Calculated properties

wurtzite GaN (space group P63mc), Sn on Ga's site next to a vacancy of Ga, net spin 1 μB at charge -1 and 0 μB at charge -2 by HISS + one-dimensional multiphonon theory with HSE06 coupling (remark: from an extrapolated curve; other routes probably dominate; such values missed their lab check badly, and real capture can be far faster) → hole-capture cross section of the -2 charge state at 300 K, direct multiphonon process 3.1e-21 cm²
hexagonal La2O3 (space group P-3m1), Cr on La's site by r2SCAN with HSE06 band edges (remark: less sure for a partly filled d or f shell; r2SCAN misplaces the host's 4f levels; the host's gap may be too narrow; this method missed its lab check) → trap level E$_{t}$ − E$_{v}$ (+2/+3) 1.41 eV, trap depth E$_{c}$ − E$_{t}$ (+2/+3) 3.87 eV, trap level E$_{t}$ − E$_{v}$ (+1/+2) 1.67 eV, trap depth E$_{c}$ − E$_{t}$ (+1/+2) 3.62 eV
splitting of the germanium model compound GeH$_{2}$(GeH$_{3}$)-GeH$_{3}$ at the Ge-Ge bond by the HF$_{2}$⁻ anion in water, 3 further explicit waters, etchant at 1 mol/L, direct path with no adduct by LC-ωPBE-D3(BJ)/SMD//B3LYP-D4 (remark: this method missed its lab check; the change with temperature is unreliable; a lower path may exist; ωB97M-V's barriers for Ge and SiGe are far above those from measured etch rates) → log₁₀(k$_{TST}$/s⁻¹) per bond (80 °C, [etchant] = 1 M) -12.3
alpha-Al$_{2}$O$_{3}$, nearest-neighbor H$_\text{i}$–Mg$_\text{Al}$ pair, charge +1, spin 1/2, about C1 symmetry, nucleus: O with 3 Al at 1.80 to 1.84 Å, 2.67 Å from the atom with the most spin by DFT-HSE06 (remark: this charge is never the stable one) → atomic p spin population ρ$_{p}$ (PAW sphere) 0.025 electrons
one N atom replacing one O atom in a-InGaZnO$_{4}$ cooled at a rate of 270 K ps⁻¹, at an O site originally bonded to Zn at 1.93 Å, In at 2.06 Å, In at 2.13 Å by HISS (remark: a learned potential made the glass; not checked against measurements, and a related check on crystals missed; a single hole may be bound too weakly; one site in one model) → trap depth E$_{c}$ − E$_{t}$ (−1/0) 0.04 eV, trap level E$_{t}$ − E$_{v}$ (−1/0) 3.32 eV
aqueous cleavage of the Si-Si bond of SiH3-SiH3 (a cluster model of silicon) by water (helped by NH3), 3 further explicit waters, etchant at 1 mol/L, associative path by ωB97M-V/SMD//B3LYP-D4 (remark: this method missed its lab check) → ΔG$_{PC}$ relative to isolated reactants (T = 25 °C) -51.2 kJ/mol
t-phase Hf$_{0.25}$Zr$_{0.75}$O$_{2}$ (space group P42/nmc) with 6.25 cation% Ce, stress-free, one quasi-random Zr23Hf7Ce2O64 cell by DFT-HSE06 (remark: not checked against measurements) → shortest edge length of the pseudo-cubic unit cell 5.091 Å, intermediate edge length of the pseudocubic cell 5.094 Å, longest cell edge in the pseudocubic setting 5.216 Å
Tb-substituted polar orthorhombic HfO$_{2}$ with Tb on 12.5% of cation sites and 3.12% of the O sites vacant to compensate it, stress-free, one quasi-random Hf28Tb4O62 cell, single domain, axis 1 the long one and 3 along the polarization as counted from fluorite by DFT-PBEsol (remark: not checked against measurements) → elastic constant C$_{44}$ 74 GPa, elastic constant C$_{55}$ 54 GPa, elastic constant C$_{66}$ 100 GPa
bare molybdenum(110), reaction benzaldehyde → C7H5O* + H* (by C-H scission), 1.12 nm² cell by RPBE//r2SCAN+rVV10 (remark: not checked against measurements) → reaction energy before product desorption, relative to the separated reactants, with the surface annealed -2.26 eV
amorphous mixed oxide of indium, gallium and zinc in the atomic proportions 5:1:6, O atom (bonded to 1 In and 3 Zn; 3.33 Å from the defect) at an O vacancy holding one H (charge -1; as H on metal; the missing O was bonded to 1 In and 3 Zn; nearest metals Zn at 1.6 Å, Zn at 1.8 Å, In at 2.0 Å, Zn at 2.2 Å and Zn at 3.1 Å) by DFT-r2SCAN (remark: not checked against measurements; a learned potential made the glass; it may ionize in a larger cell; metals trap two of the electrons, and in HSE06 such forms are almost never as stable as charge +1; without the cell's charged background, about 0.2 eV higher per unit of positive charge; with the core hole its sign may differ) → initial-state O 1s binding energy relative to the average for oxygen in the defect-free film 0.10 eV, O 1s BE shift (initial state only, same atom, defective minus pristine) 0.06 eV
a-HfO$_{2}$ with OH coverage of 6.7 nm⁻², C atom (bonded to H, O and 2 C) of intact adsorbed AlMe2(OiPr), coverage 0.84 per nm² by HSE06 ΔSCF on r2SCAN+rVV10 geometries (remark: its lab check passed, but had no case like this; one small patch, and a learned potential made the glass) → binding energy E$_{b}$ of the carbon 1s level with respect to the vacuum level of the surface without adsorbates (calibrated to one measured line) 290.86 eV
the gas-phase reaction CHCCHCCF2 → CHCCCCF2 + H by ωB97M(2)//PBE0-D3(BJ) → ΔH_298K of reaction 344.5 kJ/mol
TiSi$_{2}$ (space group Fddd), point defect Zr$_\text{Ti}$, with a the shortest axis and c the longest by RPBE + defect scattering theory (remark: not checked against measurements) → Δρ$_{0}$,avg/c in the dilute limit 0.508 μΩ cm per at.%
amorphous SiO$_{2}$ with 4.1×10¹⁴ OH/cm², reaction Ru(cymene)(chd) → Ru(cymene)* + chd (with further changes of bonds; Ru(cymene)(chd) = (1,3-cyclohexadiene)(p-cymene)ruthenium), 1.45 nm² cell by HSE06-D3(BJ)//r2SCAN+rVV10 (remark: r2SCAN+rVV10 missed its lab check on barriers; a lower path may exist; one patch of a glass that a learned potential made; other bonds change too; the products lie above the transition state; the saddle may be that of another motion; the slab has a lower form) → barrier height measured from the adsorbed state 1.93 eV, apparent activation energy relative to the separated reactants 0.56 eV
Rh(111) + 12.1 H/nm² (adsorbed on the bare surface), 0.75 nm² cell by r2SCAN+rVV10 (remark: its electronic state is in doubt; r2SCAN+rVV10's magnetism here may be an artefact) → mean QTAIM (Bader) atomic charge in the starting surface, surface Rh subsequently bonded to 2 added H -0.05 e, average Bader charge on surface Rh atoms with 2 added H, after surface modification 0.08 e, ⟨d(Rh–Rh)⟩ of the intact back bonds before modification for surface Rh bonded to 2 of the added H atoms 2.668 Å, average backbond length to Rh after the modification for surface Rh bound to 2 of the added H (intact backbonds only) 2.674 Å
Sr-substituted polar orthorhombic ZrO$_{2}$ with Sr on 6.25% of cation sites and 3.12% of the O sites vacant to compensate it, stress-free, one quasi-random Zr30Sr2O62 cell, single domain, axis 1 the long one and 3 along the polarization as counted from fluorite by DFT (LDA) (remark: not checked against measurements) → e33 piezoelectric coefficient -1.73 C/m2, e31 piezoelectric coefficient -0.70 C/m2, e32 piezoelectric coefficient -1.95 C/m2, e15 piezoelectric coefficient -0.14 C/m2, e24 piezoelectric coefficient 0.64 C/m2